cassiterite (SnO2), +2% biaxial strain in the (100) plane | HSE06 | computed minimum vertical band gap 2.560 eV; vs expt.: unstrained SnO2 (P42/mnm): band gap = 3.47 eV (298 K)
MgHg2ZnTe3S (Cm) | PBEsol | formation energy -0.42 eV/atom
Mg-Sc-In-Zn compound MgScInZn (Pmmm) | r²SCAN | density of states within about 0.2 eV of the Fermi energy 0.454 states/eV per atom | Fermi-surface average of vF 6.785 10⁵ m/s | polarization-averaged intraband plasma energy 5.580 eV | (ρλ)_avg over directions 11.91 10⁻¹⁶ Ω m²
Co-Au-Cu compound CoAuCu (P3m1) | HISS | V/N 14.6 Å3/atom
ThOHI (R-3m) | HSE06+D3(BJ) | electron effective mass m* 1.23 m0
K2Na2SnO4 (C2/m) | HSE06 | computed E_gap 2.72 eV
Ta2MoCN2 (Pm) | HSE06 (remark: doubtful: it includes the strain energy of another functional's geometry) | formation energy -0.72 eV/atom
La2Pd2O5 (lanthanum palladium oxide) (P42/m) | DD-RSH-CAM+SOC | computed E_gap 3.87 eV
MgGaP (magnesium gallium phosphide) (P4/nmm) | r²SCAN | V/N 19.3 Å3/atom
Cs2CaS2O8 (R-3m) | HSE06 | computed E_gap 7.41 eV
HfCuSi2 (P4/nmm), -1.2% biaxial strain in the (001) plane | PBEsol | density of states within about 0.2 eV of the Fermi energy 0.385 states/eV per atom | energy difference ΔE with respect to the unstrained lattice 3.264 meV per atom | average in-plane stress (σxx + σyy)/2 (tensile > 0) -3.166 GPa
CoNiGeSi (Pmc21) | SevenNet-0 (machine-learned potential) | V/N 12.6 Å3/atom
Ca-Li compound Ca2Li3 (P-3m1) | LDA | density of states within about 0.2 eV of the Fermi energy 0.892 states/eV per atom
ordered GaP0.5As0.5 (P3m1), +1% biaxial strain in the (0001) plane, other dimensions held | r2SCANh | computed minimum vertical band gap 1.641 eV; vs expt.: GaP0.5As0.5 (alloy, F-43m): smallest direct gap = 2.04 eV (polycrystal, 1e+17 carriers per cm³, 300 K, electroreflectance)
Nb-W-Mo compound Nb4W3Mo2 (P-3m1) | HSE06 | V/N 16.5 Å3/atom
BaSrCu3O5 (barium strontium copper oxide) (Amm2) | SevenNet-0 (machine-learned potential) (remark: without LO-TO splitting) | highest optical phonon frequency at Γ 543 cm-1